Calculated properties

| Crystal | Symmetry | Method | Remark | Formation enthalpy [eV/atom] | experimental value |
|---|---|---|---|---|---|
| yttrium scandium indium nitride (Y3Sc2InN6) | No. 12 | LDA | doubtful: it includes the strain energy of another functional's geometry | -1.8 | - |
| intermetallic TaW2 | No. 194 | HSE06 | - | 0.1 | - |
| RbYTl2I6 | R3 | PET-MAD-S 1.6 (machine-learned potential) | - | -1.4 | - |
| intermetallic Rh6NiAl5 | No. 65 | LDA | doubtful: it includes the strain energy of another functional's geometry | -0.9 | - |
| Ga5NP4 | I-4 | r2SCAN+D4 | doubtful: it includes the strain energy of another functional's geometry | -0.5 | - |
| lanthanum titanium antimonide (LaTiSb2) | No. 129 | HSE06 | doubtful: it includes the strain energy of another functional's geometry | -0.9 | - |
| CuZn3Ga | Cmcm | PBEsol | - | 0.0 | - |
| Zr6PdTe2 | P-62m | PBEsol | - | -0.7 | - |
| iridium cobalt silicide (Ir3CoSi2) | No. 26 | r2SCAN | doubtful: it includes the strain energy of another functional's geometry | -0.5 | - |
| HgAg2SiOTe3 | No. 8 | SevenNet-0 (machine-learned potential) | - | -0.4 | - |
| ordered Cd0.2Hg0.8S0.5Se0.5 | No. 8 | LDA | doubtful: it includes the strain energy of another functional's geometry | -0.3 | - |
| ordered Mg0.875Zn0.125Se0.125Te0.875 | No. 25 | r2SCAN | - | -1.0 | - |
| kotulskite (palladium monotelluride) | No. 194 | LDA | doubtful: it includes the strain energy of another functional's geometry | -0.4 | formation enthalpy = -37.7 kJ/mol (kotulskite, 298.15 K) |
| Cd3ZnTeSe3 | Cm | PET-OMat-S (machine-learned potential) | - | -0.6 | - |
| intermetallic CaLa2Ir | No. 166 | optB88-vdW | doubtful: it includes the strain energy of another functional's geometry | -0.4 | - |
| ZrAuGa | Pnma | WC | doubtful: it includes the strain energy of another functional's geometry | -0.7 | - |
| Sn4CoFe3La4N4 | No. 121 | SOGGA | doubtful: it includes the strain energy of another functional's geometry | -0.6 | - |
| intermetallic Ba2Zn | No. 139 | PBEsol | - | -0.1 | - |
| ordered AgPtAl0.5Ga0.5 | No. 6 | revTPSS | doubtful: it includes the strain energy of another functional's geometry | -0.4 | - |
| SnIn3Ag2Cu2Ni4 | No. 44 | PBEsol | - | 0.0 | - |
| intermetallic Sr3Au2Ga4 | No. 12 | PET-OMat-S (machine-learned potential) | - | -0.6 | - |
| Cu2CdGeSe2Te2 | Fmm2 | PBEsol | - | -0.2 | - |
| barium lanthanum oxide (Ba2LaO3) | No. 71 | rev-vdW-DF2 | doubtful: it includes the strain energy of another functional's geometry | -2.9 | - |
| hafnium manganese arsenide (HfMn4As2) | No. 136 | r2SCAN | doubtful: it includes the strain energy of another functional's geometry | -0.2 | - |
| intermetallic HfTi2Mn8Zn | No. 156 | SOGGA11 | - | -0.2 | - |
| TaHf3S2Te5Se | No. 6 | HSE06+D3(BJ) | doubtful: it includes the strain energy of another functional's geometry | -1.1 | - |
| palladium tin fluoride (PdSnF6) | No. 163 | r2SCAN | - | -2.1 | - |
| Li2SiF6 | P321 | r2SCAN | - | -3.4 | formation enthalpy = -2880 kJ/mol (298.15 K) |
| ordered CdS0.2Te0.2Se0.6 | No. 6 | LDA | doubtful: it includes the strain energy of another functional's geometry | -0.5 | - |
| ordered InSn0.5Ge0.5Te2 | No. 10 | HSE06 | - | -0.2 | - |
| Ti3Pt5 | P4/mmm | r2SCAN | - | -1.0 | - |
| calcium tungsten oxide | No. 141 | PBEsol | - | -2.7 | CaWO4 (scheelite, I41/a): formation enthalpy = -1624.2 kJ/mol (298 K) |